Computed values

Compound; Symmetry; System; Method; Result; measured
trigonal ordered Mg0.25Zn0.75S0.25Se0.75; P3m1; -; DFT (r2SCAN); "cell parameter a 3.996 angstrom; unit cell dimension c 13.17 angstrom"; -
tetragonal Ca5Ge3; I4/mcm; substitutional lead on the germanium site (Pb(Ge)) (8-fold site), 1 of 12 replaced; DFT (r2SCAN); "cell parameter a 7.720 angstrom; unit cell dimension c 14.92 angstrom; average nearest-neighbor distance at the 8-coordinate dopant site 3.376 angstrom; change in average atomic volume 1.512 %"; -
CsCl-type LaTl; -; -; DFT (r2SCAN); cell parameter a 3.978 angstrom; a = 3.91 Å (CsCl type)
trigonal Rb2RhF6; P-3m1; -; DFT (r2SCAN); "cell parameter a 5.914 angstrom; unit cell dimension c 4.780 angstrom; mass density 4.449 g/cm³; average nearest-neighbour interatomic distance 2.152 angstrom; shortest nearest-neighbor distance 1.922 angstrom"; a = 5.9, c = 4.8 Å (trigonal)